amorphous TiO₂ film surface with an areal OH density of 4.1/nm², reaction O-H* + Hf(NMe2)4 → O-Hf(NMe2)3* + HNMe2 (Hf(NMe2)4 = tetrakis(dimethylamido)hafnium) at a full inhibitor layer of trimethoxy(propyl)silane (bound by Si(nPr)(OMe)3 + H* → SiC5H13O2* + CH4O; 2.0 per nm²), less one molecule per cell,, 1.46 nm² surface unit cell by HSE06-D3(BJ)//r2SCAN+rVV10 (remark: not checked against measurements; one patch of a glass that a learned potential made) → reaction energy (from the separated reactants to the adsorbed products) -2.29 eV, reaction energy (from the separated reactants to the separated products) -1.88 eV
N-N bond scission in adsorbed N₂ to give 2 N* on Mo(110) precovered by 10.7 F nm⁻², 1.12 nm² surface supercell by optB88-vdW//rev-vdW-DF2 (remark: not checked against measurements; the layer rearranges into a higher form than its reference, and a lower one may exist; the layer has a lower arrangement that the search missed) → reaction energy (each species adsorbed separately) -2.00 eV